- Ag2 Ge1 Hg1 S1 Se3 (space group Cm, no. 8): MS0 calculated energy gap between occupied and unoccupied states 0.129 eV
- Fr1 Li1 O4 W1 (space group I-4, no. 82), neutral $\mathrm{O_{i}}$ defect, periodic cell with 28 atoms: DD-r²SCANH calculated energy gap between occupied and unoccupied states 5.677 eV, total magnetization of the cell 2 Bohr magnetons, largest atomic spin magnetic moment 1.560 Bohr magnetons
- scandium dioxide (space group C2/m, no. 12), $\mathrm{As_{O}}$ defect (next to 4 Sc), site fraction 1/16: r²SCAN+D3(BJ)-ATM calculated energy gap between occupied and unoccupied states 1.092 eV
- Al1 Lu2 O6 Sc1 (space group C2/m, no. 12), $\mathrm{Ti_{Sc}}$ defect, site fraction 1/4: DSH calculated energy gap between occupied and unoccupied states 4.496 eV, total magnetization of the cell 1 Bohr magnetons, largest atomic spin magnetic moment 0.768 Bohr magnetons
- Hf1 Pt1 Si1 (space group Pnma, no. 62), $\mathrm{Bi_{Si}}$ defect, site fraction 1/8: MS1 calculated energy gap between occupied and unoccupied states 0.000 eV
- B2 K1 O6 Ta1 (space group Pmn2$_{1}$, no. 31), $\mathrm{P_{O}}$ defect (site 2 of 4), site fraction 1/24: DD-r²SCANH calculated energy gap between occupied and unoccupied states 3.381 eV, total magnetization of the cell 1 Bohr magnetons, largest atomic spin magnetic moment 0.524 Bohr magnetons
- In2Ga3As4Sb (space group Cm): optB86b-vdW (remark: doubtful: the k-points may have missed a band edge, or a crossing of bands) calculated energy gap between occupied and unoccupied states 0.056 eV
- Al1 As4 In6 Sb3 (space group Cm, no. 8), $\mathrm{Sn_{In}}$ defect (site 3 of 6), site fraction 1/18: DFT-r2SCAN calculated energy gap between occupied and unoccupied states 0.000 eV
- inverse perovskite Ti$_{3}$InN: DFT-r2SCAN calculated energy gap between occupied and unoccupied states 0.000 eV
- ferroelectric LiTaO3 (space group R3c), Se substituting for Li, 1 in 8: DD-RSH-CAM calculated energy gap between occupied and unoccupied states 0.000 eV, total magnetization of the cell 1 Bohr magnetons, largest atomic spin magnetic moment 0.414 Bohr magnetons
- Ga7 In1 Sb8 (space group Pmm2, no. 25), neutral $\mathrm{V_{Sb}}$ defect (site 4 of 6), periodic cell with 32 atoms: DFT-HSE06 calculated energy gap between occupied and unoccupied states 0.000 eV
- stannite copper zinc tin selenide, $\mathrm{Pd_{Cu}}$ defect, site fraction 1/8: DFT-HSE06 calculated energy gap between occupied and unoccupied states 0.000 eV
- PbSnS2 (space group R-3m), neutral Pb-on-S antisite (next to 6 Pb), 32-atom cell: DFT-PBEsol calculated energy gap between occupied and unoccupied states 0.000 eV
- Cd1 Hg1 Te2 (space group I-42d, no. 122), $\mathrm{Pb_{Cd}}$ defect, site fraction 1/8: r²SCAN+rVV10 calculated energy gap between occupied and unoccupied states 0.163 eV
- Cl4 Cu1 Li3 (space group R3m, no. 160), neutral $\mathrm{V_{Cl}}$ defect (site 3 of 4), periodic cell with 32 atoms: DFT-HSE06 calculated energy gap between occupied and unoccupied states 1.056 eV, total magnetization of the cell 1 Bohr magnetons, largest atomic spin magnetic moment 0.014 Bohr magnetons
- Ge2 Si3 (space group I-4m2, no. 119), neutral $\mathrm{V_{Si}}$ defect (site 2 of 3), periodic cell with 30 atoms: DFT-r2SCAN calculated energy gap between occupied and unoccupied states 0.000 eV